We ran rev-vdW-DF2 with spin-orbit coupling on a heterobilayer of parallel GaSe-type AlSe stacked on HfSe2 in the AbC BccB configuration (site letters run upward, cations lowercase and anions uppercase, layers constrained to equal in-plane lattice constants) (remark: not checked against measurements) and found that its calculated band gap is 0.34 eV.
When polar orthorhombic (Pca21) ZrO2 (clamped to the polar phase's (011) plane at -1% biaxial strain, in its own lowest orientation) is calculated with HSE06 on r2SCAN+rVV10 geometries (remark: not checked against measurements), the calculated band gap is 5.55 eV.